Simulation summary

Within PBEsol+D3(BJ), ordered InTe₀.₂₅Se₀.₂₅S₀.₅ (space group Cm, No. 8) is found to have a hole effective mass (harmonic mean over directions) of 0.159 m_e.
KMg$_3$ZnPAs$_2$ (space group Pmm2) was studied in GGA-PBEsol (remark: doubtful), where its hole effective mass (harmonic mean over directions) equals 0.580 m_e.
Pb$_3$Zn$_3$Te$_5$Se (space group Cm) was studied in optB88-vdW, where its hole effective mass (harmonic mean over directions) equals 0.258 m_e.
Within vdW-DF, In$_3$GaAlN$_5$ (space group R3m) is found to have a hole effective mass (harmonic mean over directions) of 0.223 m_e.
Within WC, RbKSc2S4 (space group P-6m2) is found to have a hole effective mass (harmonic mean over directions) of 0.558 m_e.
CuZnAlSe3 (space group Cm) was studied in HISS (remark: doubtful), where its hole effective mass (harmonic mean over directions) equals 0.750 m_e.
Within TASK, LiAcPb$_2$Se$_4$ (space group I4/mmm) is found to have a hole effective mass (harmonic mean over directions) of 0.182 m_e.
B$_2$BrI$_5$ (space group Pm) was studied in PBEsol+D3(BJ) (remark: doubtful), where its hole effective mass (harmonic mean over directions) equals 1.221 m_e.
Within LDA, Al$_3$P$_2$As (space group Pmn2$_1$) is found to have a hole effective mass (harmonic mean over directions) of 0.395 m_e, a Voigt–Reuss–Hill shear modulus of 45.23 GPa, a Hill-averaged Young's modulus of 115.3 GPa, a VRH Poisson's ratio of 0.275 and a theoretical Vickers hardness (H$_v$, empirical model) of 6.829 GPa.
Within TASK, B$_4$PAsSb$_2$ (space group Amm2) is found to have a hole effective mass (harmonic mean over directions) of 0.190 m_e.
AuBiO$_4$ (space group I$\bar{4}$) was studied in HSE06 (remark: doubtful), where its hole effective mass (harmonic mean over directions) equals 3.260 m_e.
Within r²SCAN, Cd2SrS3 (space group Immm) is found to have a hole effective mass (harmonic mean over directions) of 0.492 m_e.